Crystal  Symmetry  System  Method  Remark  Result
NbNi$_{17}$  #12  middle impurity pair  DFT (r2SCAN)  -  density of states within about 0.4 eV of the Fermi energy 1.279 states/eV per atom; spin polarization ratio near the Fermi energy -67.84 %; total magnetic moment per cell 16.91 μ_B; largest on-site spin moment 0.717 μ_B
A15 Mo$_3$Pt  -  -  optPBE-vdW  -  density of states within about 0.4 eV of the Fermi energy 0.978 states/eV per atom
SrCaRh$_2$Ge$_2$  #99  -  optB86b-vdW  -  density of states within about 0.4 eV of the Fermi energy 0.597 states/eV per atom
SrAuZn3  I4mm  neutral B interstitial, 25-atom cell  DFT (r2SCAN)  -  density of states within about 0.4 eV of the Fermi energy 0.430 states/eV per atom
Hf$_3$RhCoCuAl$_3$  #174  neutral Al$_\text{Hf}$ center, 27-atom host supercell  DFT (r2SCAN)  -  density of states within about 0.4 eV of the Fermi energy 0.405 states/eV per atom
Co6Fe3Al2In  Immm  -  DFT (PBEsol)  -  density of states within about 0.4 eV of the Fermi energy 0.496 states/eV per atom; spin polarization ratio near the Fermi energy -10.86 %; Voigt–Reuss–Hill shear modulus 94.34 GPa; aggregate Young's modulus Y (VRH) 244.8 GPa; largest on-site spin moment 2.784 μ_B; E$_{mix}$ (ref. Co$_2$FeAl and Co$_2$FeIn, both Fm$\bar{3}$m) 9.560 meV atom⁻¹
Ti6Al7  R-3m  Ge substituting for Al (6-fold site), 1 in 28  r2SCAN+D3(BJ)-ATM  -  density of states within about 0.4 eV of the Fermi energy 0.567 states/eV per atom
ZrW2Cr3N6  P312  -  DFT-LDA  -  density of states within about 0.4 eV of the Fermi energy 0.593 states/eV per atom; spin polarization ratio near the Fermi energy 5.31 %; largest on-site spin moment 0.532 μ_B
Zr4IrPtNi2Ge8  Cm  -  DFT (r2SCAN)  -  density of states within about 0.4 eV of the Fermi energy 0.352 states/eV per atom
AlB2-type ScB$_2$  -  O$_\text{B}$ center, 1/16 substitution  DFT (r2SCAN)  -  density of states within about 0.4 eV of the Fermi energy 0.250 states/eV per atom
Sc$_3$C  #166  -  DFT-LDA  -  density of states within about 0.4 eV of the Fermi energy 1.208 states/eV per atom
SnGe  Cm  Bi substituting for Ge (next to 2 Ge and 2 Sn), 1 in 18  DFT-LDA  -  density of states within about 0.4 eV of the Fermi energy 0.144 states/eV per atom
Sc$_3$Ir$_2$Co  #164  -  hybrid DFT (HSE06)  -  density of states within about 0.4 eV of the Fermi energy 0.280 states/eV per atom; largest on-site spin moment 1.608 μ_B
HfNi$_4$Si$_2$  #136  -  optB88-vdW  -  density of states within about 0.4 eV of the Fermi energy 0.743 states/eV per atom
Mn$_2$ZnGa  #225  -  DFT (PBEsol)  -  density of states within about 0.4 eV of the Fermi energy 0.708 states/eV per atom; spin polarization ratio near the Fermi energy -49.25 %; largest on-site spin moment 2.328 μ_B
Mg$_2$Pd$_8$Zn  #65  Li$_\text{Mg}$ center, 1/6 substitution  r2SCAN+SOC  -  density of states within about 0.4 eV of the Fermi energy 0.705 states/eV per atom
AgZn$_4$In  #216  neutral In$_\text{Zn}$ center, 24-atom host supercell  hybrid DFT (HSE06)  doubtful  density of states within about 0.4 eV of the Fermi energy 0.282 states/eV per atom
SrY2Sn9  P4/mmm  Al substituting for Sn (site 1 of 4), 1 in 18  DFT (r2SCAN)  -  density of states within about 0.4 eV of the Fermi energy 0.435 states/eV per atom
K$_3$Ag$_2$F$_7$  #68  -  DFT (PBEsol)  -  density of states within about 0.4 eV of the Fermi energy 0.254 states/eV per atom
Pt$_5$Ni$_3$Si$_8$  #6  -  BLYP  -  density of states within about 0.4 eV of the Fermi energy 0.273 states/eV per atom
TiAlN  I-4m2  V substituting for Ti, 1 in 10  DFT (r2SCAN)  -  density of states within about 0.4 eV of the Fermi energy 0.475 states/eV per atom
BaCa$_2$LaCu  #123  -  DFT (r2SCAN)  -  density of states within about 0.4 eV of the Fermi energy 1.068 states/eV per atom
Mn$_6$CN$_2$  #162  S$_\text{N}$ center, 1/6 substitution  SOGGA  -  density of states within about 0.4 eV of the Fermi energy 0.790 states/eV per atom; spin polarization ratio near the Fermi energy 8.02 %; total magnetic moment per cell 38.09 μ_B; largest on-site spin moment 2.215 μ_B
CaAgZnSi$_2$  #119  Cd$_\text{Ag}$ center, 1/5 substitution  DFT-LDA  -  density of states within about 0.4 eV of the Fermi energy 0.191 states/eV per atom